Calculated properties

We ran r²SCAN+rVV10 on the reaction SiH3Cl(g) → SiH2Cl* + H* (dissociative adsorption) at two top atoms that face each other across a trough (bare Si and bare Si) on hydrogen-passivated silicon (110) surface outside the reaction site (1.25 nm² cell) (remark: not checked against measurements) and found that its adsorption energy before reaction (negative if bound) is -0.24 eV and its reaction energy (from the separated reactants to the product) is -2.42 eV.
We ran RPBE//r²SCAN+rVV10 on the ligand transfer F* + Zn(acac)2 → acac* + ZnF(acac), which hands acac to a top Zn atom (originally bonded to 4 F and 1 O) on fluorinated wurtzite ZnO(10-10), with 11.9 F per nm² (1.34 nm² cell) (remark: not checked against measurements; the surface is metastable, as it has a lower form) and found that its adsorption energy before reaction (negative if bound) is 0.23 eV, its reaction energy (from the separated reactants to the separated products) is 1.14 eV, its reaction energy (from the separated reactants to the adsorbed products, before desorption) is 1.71 eV, its desorption energy of the gaseous product is -0.58 eV and its reaction energy (from the separated reactants to the separated products, in the surface's lowest form found) is 1.05 eV.
We ran r²SCAN+rVV10 on the ligand transfer F* + GeCl4 → Cl* + GeFCl3, which hands Cl to a top Al atom (originally bonded to 2 O and 2 F) on fluorinated α-Al2O3(0001), with 10.2 F per nm² (1.37 nm² cell) (remark: not checked against measurements; the starting site has a lower form) and found that its adsorption energy before reaction (negative if bound) is -0.46 eV, its reaction energy (from the separated reactants to the separated products) is 0.28 eV, its reaction energy (from the separated reactants to the adsorbed products, before desorption) is -0.42 eV and its desorption energy of the gaseous product is 0.70 eV.
When the reaction B-N-H* + SiH2Cl2 → B-N-SiH2Cl* + HCl (next cycle's ligand exchange; following N-H* + BCl3 → N-BCl2* + HCl and then N-BCl2* + NH3 → N-BCl(NH2)* + HCl and then N-BCl(NH2)* + NH3 → N-B(NH2)2* + HCl; the grafted B is bonded to one NH of the surface) on β-Si3N4(0001) with 6.0 NH2 and 6.0 NH per nm² (1.50 nm² cell) is calculated with RPBE//r²SCAN+rVV10 (remark: not checked against measurements), the adsorption energy before reaction (negative if bound) is 0.18 eV, the reaction energy (from the separated reactants to the separated products) is 0.64 eV, the reaction energy (from the separated reactants to the separated products, at the best site found) is 0.41 eV, the reaction energy (from the separated reactants to the adsorbed products, before desorption) is 0.03 eV and the desorption energy of the gaseous product is 0.61 eV.
We ran rev-vdW-DF2//r²SCAN+rVV10 on the reaction In-O-H* + Zr(NMe2)4 → In-O-Zr(NMe2)3* + HNMe2 (next cycle's ligand exchange; following O-H* + InMe3 → O-InMe2* + CH4 and then O-InMe2* + H2O → O-InMe(OH)* + CH4 and then O-InMe(OH)* + H2O → O-In(OH)2* + CH4; the grafted In is bonded to one O and one OH of the surface) on α-cristobalite SiO2(101) with a single-silanol surface concentration of 4.9 × 10¹⁴ cm⁻² (1.63 nm² cell) (remark: not checked against measurements; the starting surface has a lower form) and found that its adsorption energy before reaction (negative if bound) is -2.06 eV, its reaction energy (from the separated reactants to the separated products) is -1.36 eV, its reaction energy (from the separated reactants to the separated products, at the best site found) is -1.65 eV, its reaction energy (from the separated reactants to the adsorbed products, before desorption) is -2.71 eV and its desorption energy of the gaseous product is 1.35 eV.
When the reaction H2Se(g) → SeH* + H* (dissociative adsorption) at the two atoms of one dimer (bare Ge and bare Ge) on clean Ge(001)-(2×1) (2.56 nm² cell) is calculated with rev-vdW-DF2//r²SCAN+rVV10 (remark: not checked against measurements), the adsorption energy before reaction (negative if bound) is -0.74 eV and the reaction energy (from the separated reactants to the product) is -1.58 eV.
When the ligand transfer F* + AlCl(CH3)2 → Cl* + AlF(CH3)2, which hands Cl to a top Al atom (originally bonded to 5 F; already with 1 Cl in place of as many F) on α-AlF3(01-12), five-coordinated site (1.92 nm² cell) is calculated with RPBE//r²SCAN+rVV10 (remark: not checked against measurements; other bonds change too), the adsorption energy before reaction (negative if bound) is -0.46 eV.
We ran RPBE//r²SCAN+rVV10 on the etch step SOCl2(g) → Cl (on 1 Ga) + SOCl (on 1 Ga and 1 N) (SOCl2 breaking its S-Cl bond) on unpassivated GaN(10-10) surface (0.99 nm² cell) (remark: not checked against measurements) and found that its adsorption energy before reaction (negative if bound) is 0.08 eV.